First-principles data

formula & system & functional & shortest adsorbate–surface F–Ru distance [Å] & largest change in Si-F bond length on adsorption [Å] \\
\hline
SiMe3F adsorbed on Ru(0001), with a quarter layer of O in hcp hollows (2×2) & coverage 0.99 per nm², intact & r2SCAN+rVV10 & 2.27 & 0.042 \\